{"compound": "rhombohedral RbFe(SeO3)(SeO4)", "space_group": "R-3m", "method": "r²SCAN with spin–orbit coupling", "magnetic anisotropy constant [MJ/m³]": 0.0084, "magnetic anisotropy energy [meV per magnetic atom]": 0.0091}
{"compound": "ZnIn2CrO6", "space_group": "P1", "method": "r²SCAN with spin–orbit coupling", "magnetic anisotropy constant [MJ/m³]": 0.053, "magnetic anisotropy energy [meV per magnetic atom]": 0.037}
{"compound": "tetragonal La4CuIn3", "space_group": "P4/mmm", "method": "r²SCAN", "universal anisotropy index": 1.6}
{"compound": "rhombohedral ZnInGaO4", "space_group": "R3m", "system": "K incorporated on the In sublattice", "method": "DD-RSH-CAM", "remark": "further charges may be stable", "emission width at 300 K (electron capture at charge 0) [eV]": 0.63}
{"compound": "IrGe4", "space_group": "Ccce", "method": "r²SCAN", "lowest plasmon [eV]": 18.35, "width of hyperbolic range [eV]": 0.00}
{"compound": "tetragonal Ca2IrAgN", "space_group": "P4/mmm", "method": "r²SCAN", "quadrupole coupling size (Ir) [MHz]": 1021, "highest NQR line (Ir) [MHz]": 510}
{"compound": "monoclinic SrLaMgTaO6", "space_group": "Pc", "system": "Ca incorporated on the La sublattice, under the most favorable growth conditions for the defect", "method": "r²SCAN with HSE06 band edges", "formation energy with Fermi level at valence band top (charge 0) [eV]": 1.52}
{"compound": "m-HfO2", "system": "Ce incorporated on the Hf sublattice, under the most favorable growth conditions for the defect", "method": "r²SCAN with HSE06 band edges", "remark": "further charges may be stable", "formation energy with Fermi level at valence band top (charge 0) [eV]": 0.94, "formation energy with Fermi level at valence band top (charge -1) [eV]": 4.76}